Calculated properties

We ran DFT-HSE06 on Ga3AlN3Sb [Cm] and found that its lowest optical-branch frequency at the BZ center (negative for an imaginary mode) is 116.0 1/cm.
When NiAu₄In [No. 123] is calculated with DFT-r2SCAN, the lowest optical-branch frequency at the BZ center (negative for an imaginary mode) is 37.66 1/cm.
We ran PET-OMat-S (machine-learned potential) on BeIn₂SnAs₂P₂ [No. 5] (under 2 GPa pressure) and found that its lowest optical-branch frequency at the BZ center (negative for an imaginary mode) is 66.08 1/cm.
We ran DFT-PBEsol on CsLaTeSe [No. 160] and found that its lowest optical-branch frequency at the BZ center (negative for an imaginary mode) is 50.68 1/cm, its orientationally averaged electronic relative permittivity εr,∞ is 5.975, its static refractive index n(0) averaged over directions is 2.444 and its refractive index difference ne − no is -0.268.
When PbSbO2F [P21/m] is calculated with r2SCAN+rVV10, the lowest optical-branch frequency at the BZ center (negative for an imaginary mode) is 48.51 1/cm.
We ran HSE06+D3(BJ) on TiSnPtSe6 [P3m1] and found that its lowest optical-branch frequency at the BZ center (negative for an imaginary mode) is 26.93 1/cm.
We ran DFT-PBEsol on Ta3Pd [Cmmm] and found that its lowest optical-branch frequency at the BZ center (negative for an imaginary mode) is 62.08 1/cm, its total EPC strength λ is 0.632 and its electron mean free path at room temperature is 4.328 nm.
When RbScO₂ [No. 194] (uniaxial ε_[1-100] = +2%, ε⊥ = 0) is calculated with DFT-PBEsol, the lowest optical-branch frequency at the BZ center (negative for an imaginary mode) is 68.17 1/cm, the orientationally averaged electronic relative permittivity εr,∞ is 4.118 and the static refractive index n(0) averaged over directions is 2.029.
When Al4P2AsSb [Amm2] (+0.75% biaxial strain in the (001) plane) is calculated with DFT-PBEsol, the lowest optical-branch frequency at the BZ center (negative for an imaginary mode) is 55.57 1/cm, the average κL at room temperature is 30.59 W/mK and the orientation-averaged phonon thermal conductivity at room temperature for isotopically pure material is 31.09 W/mK.
We ran DFT-r2SCAN on Cs2Ti2O5 [C2/m] and found that its lowest optical-branch frequency at the BZ center (negative for an imaginary mode) is 48.18 1/cm, its orientationally averaged electronic relative permittivity εr,∞ is 3.586 and its static refractive index n(0) averaged over directions is 1.894.
When Sr₃Al₂As₃P [No. 5] (uniaxially strained by +1.2% along [100]) is calculated with DFT-r2SCAN, the lowest optical-branch frequency at the BZ center (negative for an imaginary mode) is 59.10 1/cm.
When K₂NaInF₆ [No. 87] (at the lattice parameters of Rb₂NaInF₆) is calculated with DFT-PBEsol, the lowest optical-branch frequency at the BZ center (negative for an imaginary mode) is -48.47 1/cm.
We ran HISS on Sr2CaAu3Si6 [C2/m] and found that its lowest optical-branch frequency at the BZ center (negative for an imaginary mode) is 55.65 1/cm.
We ran PET-OMat-S (machine-learned potential) on W3MoN4 [P3m1] and found that its lowest optical-branch frequency at the BZ center (negative for an imaginary mode) is 48.01 1/cm.
When PbCO₂Cl [No. 12] ((010) in-plane biaxial strain of +2%) is calculated with DFT-r2SCAN, the lowest optical-branch frequency at the BZ center (negative for an imaginary mode) is 34.49 1/cm, the orientationally averaged electronic relative permittivity εr,∞ is 4.079 and the static refractive index n(0) averaged over directions is 2.020.
We ran DFT-r2SCAN on MgCu₂SiS₄ [No. 31] ((010) in-plane biaxial strain of -1.2%) and found that its lowest optical-branch frequency at the BZ center (negative for an imaginary mode) is 59.79 1/cm, its orientationally averaged electronic relative permittivity εr,∞ is 6.044 and its static refractive index n(0) averaged over directions is 2.458.